formula  case  functional  remark  result
gaseous WCl3Br2  name: dibromotrichlorotungsten  B2GP-PLYP-D3(BJ)//ωB97X-D3(BJ)  not checked against measurements  VIE 8.24 eV; adiabatic ionization energy 8.19 eV; vertical first electron affinity 2.98 eV; electron affinity (adiabatic) 3.33 eV; E(neutral) − E(anion) at the anion's equilibrium geometry 3.47 eV
gaseous In(Me-amd)  name: (N,N'-dimethylacetamidinato)indium  CCSD(T)//ωB97X-D3(BJ)  not checked against measurements  VIE 7.39 eV; adiabatic ionization energy 7.07 eV
gaseous GeH3(NEt2)  name: (diethylamino)germane  B2GP-PLYP-D3(BJ)//ωB97X-D3(BJ)  not checked against measurements  VIE 8.04 eV; adiabatic ionization energy 7.50 eV
gaseous Nb(NEt2)3  name: tris(diethylamido)niobium  B2GP-PLYP-D3(BJ)//ωB97X-D3(BJ)  not checked against measurements  VIE 5.21 eV; AIE (cation rearranges) 4.64 eV; electron affinity (adiabatic) 0.13 eV; E(neutral) − E(anion) at the anion's equilibrium geometry 0.68 eV
gaseous Al(SiH3)3  name: tris(silyl)aluminium  B2GP-PLYP-D3(BJ)//ωB97X-D3(BJ)  not checked against measurements  VIE 9.07 eV; adiabatic ionization energy 8.22 eV; vertical first electron affinity 1.09 eV; electron affinity (adiabatic) 1.42 eV; E(neutral) − E(anion) at the anion's equilibrium geometry 2.03 eV
gaseous InMe(OAc)  name: (acetato)(methyl)indium  r2SCAN-D4//ωB97X-D3(BJ)  not checked against measurements  VIE 7.58 eV; adiabatic ionization energy 6.57 eV; vertical first electron affinity 1.19 eV; electron affinity (adiabatic) 1.67 eV; E(neutral) − E(anion) at the anion's equilibrium geometry 2.11 eV
gaseous Sn(OtBu)  name: (tert-butoxo)tin  r2SCAN-D4//ωB97X-D3(BJ)  not checked against measurements  VIE 6.52 eV; adiabatic ionization energy 6.27 eV; vertical first electron affinity 0.89 eV; electron affinity (adiabatic) 1.04 eV; E(neutral) − E(anion) at the anion's equilibrium geometry 1.11 eV
gaseous HfMe(OMe)  name: methoxo(methyl)hafnium  ωB97M-V//ωB97X-D3(BJ)  not checked against measurements  VIE 6.61 eV; adiabatic ionization energy 6.27 eV; vertical first electron affinity 0.11 eV; electron affinity (adiabatic) 0.23 eV; E(neutral) − E(anion) at the anion's equilibrium geometry 0.30 eV